amorphous 2:1:3 indium-gallium-zinc oxide, Zn atom (bonded to 4 O at 1.92 to 2.14 Å), defect-free quenched configuration #1
functional: DFT-r2SCAN
remark: such values missed their lab check; a learned potential made the glass
QCC C_Q for Zn-67: 24.0 MHz
asymmetry parameter of the nuclear quadrupole interaction: 0.77

Ar + Ti system (two neutral atoms in free space), head-on impact, CM-frame energies, lowest electronic state obtained
functional: scalar-relativistic LDA
remark: not checked against measurements
minimum approach distance at an energy of 1 eV: 2.018 angstrom
minimum approach distance at an energy of 3 eV: 1.796 angstrom
minimum approach distance at an energy of 10 eV: 1.527 angstrom
minimum approach distance at an energy of 30 eV: 1.253 angstrom
minimum approach distance at an energy of 100 eV: 0.941 angstrom
minimum approach distance at an energy of 300 eV: 0.712 angstrom

pristine (010) facet of Pnma NiSi (smallest lattice constant b), surface Ni atom (bonded to 4 Si, and to C of the adsorbate; level with the adsorbate-free surface's top heavy atom) beside reacted CF2 (split into CF (on Ni and Si) and F (on Si)), adsorbed at a surface density of 0.89 × 10¹⁴ per cm²
functional: r2SCAN+rVV10
remark: the thin slab distorts; the surface is metastable, as it has a lower form; other products may be lower
smallest bonded Ni–Si distance: 2.25 angstrom
maximum bond distance r_max(Ni–Si): 2.29 angstrom
r(Ni_surf–C_ads): 2.12 angstrom

InGaZnO₄ (amorphous), Zn atom (bonded to 4 O; 2.23 Å from the defect) at interstitial H (charge -1; as a hydroxyl; nearest metals Zn at 2.2 Å, Ga at 2.2 Å, Ga at 2.6 Å, Zn at 2.8 Å and In at 3.1 Å)
functional: LAK on r2SCAN geometries
remark: such values missed their lab check; a learned potential made the glass; metals trap two of the electrons, and in HSE06 such forms are almost never as stable as charge +1; includes a lasting rearrangement of the glass
QCC C_Q for Zn-67: 18.5 MHz

gaseous Hf(MeCp)(NMe2)⁻, doublet, anion of: (dimethylamido)(methylcyclopentadienyl)hafnium
functional: ωB97X-D3(BJ)
minimum Hf–C distance between central atom and ligand: 2.474 angstrom
longest Hf(center)–C(ligand) distance: 2.625 angstrom
R_Hf–N: 2.093 angstrom
MeCp-Hf-N angle: 174 degrees

TiCl₄ on unpassivated InP(110), molecular adsorption, coverage 0.68 nm⁻²
functional: RPBE-D3//r2SCAN+rVV10
remark: the same calculation in r2SCAN+rVV10 missed its lab check
adsorbate binding energy Eb (more negative = stronger binding): -1.02 eV

monoclinic ZrO₂(001) ALD starting surface with 7.5 bridging hydroxyls (OH) per nm², reaction O-HfCl3* + H2O → O-HfCl2(OH)* + HCl (co-reactant's ligand exchange; following O-H* + HfCl4 → O-HfCl3* + HCl; the grafted Hf is bonded to two O and one OH of the surface), periodic surface cell, 1.07 nm²
functional: transition-state theory on ωB97M-V//r2SCAN+rVV10
remark: r2SCAN+rVV10 missed its lab check on barriers; a higher saddle may lie on the way; a lower path may exist; other bonds change too; the barrier may be largely the molecule's release from another site; the products lie above the transition state
log10 of the number of barrier crossings per second per free site from the gas at 1 Torr, 300 °C: 2.3
log10 of the number of barrier crossings per second per free site from the gas at 1 Torr, 400 °C: 2.1
log10 of the rate constant in s⁻¹ from the adsorbed state at 100 °C: -1.4
log10 of the rate constant in s⁻¹ from the adsorbed state at 200 °C: 1.4
log10 of the rate constant in s⁻¹ from the adsorbed state at 300 °C: 3.3
log10 of the rate constant in s⁻¹ from the adsorbed state at 400 °C: 4.6

gas-phase ion-pair formation e⁻ + HfEt(NMe2)2 → Hf(NMe2)2⁺ + C2H5⁻ + e⁻
functional: B2GP-PLYP-D3(BJ)//ωB97X-D3(BJ)
remark: not checked against measurements
reaction threshold energy from thermochemistry at 0 K: 8.74 eV

bare TiN(100), reaction MoOCl4 → MoOCl3* + Cl* at a full inhibitor layer of aniline (bound by aniline → C6H6N* + ½ H2; 4.5 per nm²), 1.78 nm² cell
functional: r2SCAN+rVV10
remark: not checked against measurements; an unconfirmed saddle; its electronic state is in doubt; the adsorbed precursor is ionized, so this holds only at about one per cell; the top may be a constrained point on the way into the layer
reaction barrier from the adsorbed state: 0.89 eV

Hf₂Hg in I4/mmm, structure optimized with r2SCAN
functional: DFT-r2SCAN
remark: the lattice has imaginary phonons at 295 K in one or more functionals
ρ₀λ product along a (constant mean free path approximation): 12.2 ×10⁻¹⁶ Ω m²
resistivity–mean free path product for transport along c, constant-λ approximation: 23.5 ×10⁻¹⁶ Ω m²
resistivity-mean free path product ρλ in the constant-λ approximation (from the orientationally averaged conductivity): 14.5 ×10⁻¹⁶ Ω m²

CH₂CHCHCH* on Si-terminated C54-TiSi₂(111)
functional: rev-vdW-DF2
remark: the surface itself rearranges
net adsorbate charge (Bader partitioning of the electron density): -1.77 e
ΔΦ_ads at an area of 1.36 nm² per adsorbate: -0.30 eV
wavenumber of the stiffest harmonic adsorbate mode: 3071 1/cm

alpha-Si₃N₄, Ga dopant on a Si site, substitutional on Wyckoff letter c (multiplicity 6), nitrogen coordination number 4, mean neighbour distance 1.73 Å
functional: r2SCAN with HSE06 band edges + a polaron self-interaction correction
remark: the host's gap may be too narrow; this method missed its lab check
transition level ε(0/-) measured from the VBM: 1.14 eV
transition level ε(0/-) measured down from the CBM: 4.99 eV

initially bare anatase TiO2(101), after replacing 7.8 O per nm² by S, 1.16 nm^2 surface supercell
functional: r2SCAN+rVV10
E_VBM − E_vac for the upper half of the slab: -6.60 eV
lowest empty level of the top half of the slab, measured from vacuum: -5.79 eV

HCl adsorbed on the fluorinated m-HfO₂(1̄11) surface with a surface F density of 18.3 nm⁻², molecular adsorption, coverage 0.76 nm⁻²
functional: r2SCAN+rVV10
remark: the surface is metastable, as it has a lower form; a bond of the surface opens
shortest interfacial Cl-Hf bond, adsorbate Cl to substrate Hf: 3.02 angstrom
shortest Cl-H···F hydrogen bond length, from adsorbate H to acceptor F: 1.72 angstrom
largest change in d(Cl–H) from the free to the adsorbed molecule: 0.024 angstrom

gas-phase reaction GeMe3(hmds) → GeMe3 + hmds, hmds: bis(trimethylsilyl)amido
functional: a collision-limit estimate on ωB97M(2)//PBE0-D3(BJ)
remark: not checked against measurements
log₁₀ of the upper-bound high-pressure-limit rate coefficient in s⁻¹ at 200 °C: -21.5
log₁₀ of the upper-bound high-pressure-limit rate coefficient in s⁻¹ at 300 °C: -14.1
log₁₀ of the upper-bound high-pressure-limit rate coefficient in s⁻¹ at 400 °C: -8.8

YNi₃Ga₂ in P6/mmm, structure optimized with r2SCAN
functional: r2SCAN with spin–orbit coupling
ρ₀λ product along a (constant mean free path approximation): 41.5 ×10⁻¹⁶ Ω m²
resistivity–mean free path product for transport along c, constant-λ approximation: 6.64 ×10⁻¹⁶ Ω m²
resistivity-mean free path product ρλ in the constant-λ approximation (from the orientationally averaged conductivity): 15.1 ×10⁻¹⁶ Ω m²

the reaction cyclo[CH2CH2CH2CHCH]* → cyclo[CH2CH2CHCHCH]* + H* on Si-terminated Mo3Si(110)
functional: harmonic transition-state theory on RPBE//rev-vdW-DF2
lg(k_rev/s⁻¹) at 300 °C, site-normalised, unit coverages: 8.7
base-10 logarithm of the reactive sticking coefficient at 300 °C: -13.6

hydroxylated rutile SnO2(110), with 4.7 terminal OH and 4.7 bridging OH per nm², after adsorbing 4.7 HF per nm², removal of one surface atom as H2O(g), 1.29 nm^2 surface supercell
functional: rev-vdW-DF2//r2SCAN+rVV10
remark: not checked against measurements; an upper bound; sensitive to the slab's thickness
minimum removal energy over the sites sampled, any ligands coming from the surface: 0.91 eV

aqueous cleavage of the Si-H bond of Si(OSiH3)(SiH3)(OH)-H (a cluster model of silicon with oxygen) by HF, associative pathway, 3 additional explicit waters, etchant concentration 1 mol/L
functional: ωB97M-V/C-PCM//B3LYP-D4
remark: this method missed its lab check
activation free energy at 25 °C (largest rise from the reactants or any earlier minimum): 76.4 kJ mol⁻¹
base-10 logarithm of the per-bond Eyring rate in s⁻¹ at 25 °C and an etchant concentration of 1 mol L⁻¹: -0.6

gas-phase reaction SbH2(NiPr2) → SbH2(NHiPr) + propene
functional: CCSD(T)//PBE0-D3(BJ)
remark: not checked against measurements
ΔH(298 K) of reaction: 61.2 kJ mol⁻¹

gaseous RhF2Cl, name: chlorodifluororhodium
functional: binary-encounter-Bethe (BEB) theory on Hartree-Fock orbitals with an ωB97M-V threshold
remark: not checked against measurements; Hartree-Fock's electronic state may differ from DFT's
electron-impact total ionization cross section (TICS) at 100 eV: 8.63 Å²
electron-impact total ionization cross section (TICS) at 200 eV: 7.56 Å²
electron-impact total ionization cross section (TICS) at 500 eV: 4.83 Å²
electron-impact total ionization cross section (TICS) at 1000 eV: 3.03 Å²

H-covered 4H-SiC(000-1) with bilayer steps, reaction H* + H* → H2(g) (recombinative desorption) at an atom of a step's edge and the lower terrace's nearest (Si-H and C-H), 2.62 nm² cell
functional: HSE06-D3(BJ)//r2SCAN+rVV10
remark: not checked against measurements; a state with two lone dangling bonds may have a lower, spin-polarized form
net reaction energy to the desorbed, separated products: 3.82 eV

GaN, layered hexagonal, buckling suppressed by constraint, Sc dopant on 8.33% of cation sites, in-plane lattice fixed to that of wurtzite (0001) at +2% biaxial strain, one Ga₄₄Sc₄N₄₈ special quasirandom structure
functional: HSE06 on r2SCAN+rVV10 geometries
remark: this method missed its lab check
calculated E_gap (counting any defect levels): 2.97 eV

reactant complex for gas-phase oxidative addition of HI to Ni(PF₃)₃ to give NiHI(PF₃)₃, spin singlet
functional: PBE0-D3(BJ)//ωB97X-D3(BJ) (ωB97X-V for some structures)
remark: not checked against measurements
enthalpy minus the summed enthalpies of the isolated reactants, all at 298 K: -62.8 kJ mol⁻¹

Ru in place of one Pd atom 1.9 Å below the Pd(100) surface
functional: RPBE on rescaled rev-vdW-DF2 geometries
remark: the same calculation in rev-vdW-DF2 missed its lab check on pure metals
energy to replace one palladium atom with ruthenium using the elemental solids as reservoirs: 0.51 eV
segregation energy E_seg with respect to the same type of site at a depth of 3.9 Å (negative if this site is favoured): 0.01 eV

Al(C2H5)3 adsorbed on Al-terminated θ-CuAl2(001) precovered with 2.2 acac per nm², 1.83 nm² cell, acac: acetylacetonate
functional: r2SCAN+rVV10//rev-vdW-DF2
remark: the same calculation in rev-vdW-DF2 missed its lab check on clean surfaces; the surface itself rearranges; the layer rearranges into a higher form than its reference, and a lower one may exist; the layer has a lower arrangement that the search missed; the clean surface's cell may differ in width; it binds differently on the clean surface
ΔE_ads relative to the clean surface (positive = weaker adsorption): 0.44 eV

Sn_W in W(110) (site depth 2.2 Å)
functional: r2SCAN+rVV10 on rescaled rev-vdW-DF2 geometries
remark: the same calculation in rev-vdW-DF2 missed its lab check on pure metals
substitutional energy of Sn at the W site (reference states: crystalline α-Sn and W): 1.95 eV
segregation energy E_seg with respect to the same type of site at a depth of 4.4 Å (negative if this site is favoured): 0.19 eV

amorphous In-Ga-Zn oxide (In:Ga:Zn = 5:1:6), O atom (neighbours Zn at 1.99 Å (which has 4 O), In at 2.12 Å (5 O), In at 2.16 Å (5 O)), defect-free, quenched sample 2
functional: DFT-r2SCAN
remark: not checked against measurements; a learned potential made the glass
initial-state O 1s core-level shift (CLS) from the mean O binding energy in the defect-free film: -0.34 eV

(415̄3) twinning boundary in Ru (hcp)
functional: LAK + Landauer transport
remark: the same calculation in r2SCAN missed its lab check
area-specific resistance: 0.661 fΩ m²
mean reflection coefficient for electrons: 50.9 %
Landauer conductance per unit cross-sectional area: 0.7692 ×10¹⁵ S/m²

ScBr on Al/Sc-terminated Al₃Sc(111) with 12.1 preadsorbed N atoms/nm², cell cross-section 1.16 nm^2
functional: rev-vdW-DF2
remark: this method missed its lab check on clean surfaces; the surface itself rearranges; the layer rearranges into a higher form than its reference, and a lower one may exist; the layer has a lower arrangement that the search missed; may include a further rebuilding of the surface
ΔEf (vs. Sc(s), HBr(g), H₂(g)): -4.87 eV
ΔE_ads relative to the clean surface (positive = weaker adsorption): -2.51 eV

the gas-phase ion-pair formation e⁻ + WO → W⁺ + O⁻ + e⁻
functional: CCSD(T)//ωB97X-D3(BJ)
remark: not checked against measurements; some of this molecule's thresholds have a large triples correction; includes a large, rough spin-orbit shift; a ground state's spin is unsure
reaction threshold energy from thermochemistry at 0 K: 13.65 eV

NbSi2 in P6222, Nb on Si's site
functional: PBEsol + defect scattering theory
remark: not checked against measurements
Tr(Δρ0)/(3c) (c → 0): 58.3 μΩ cm per at.%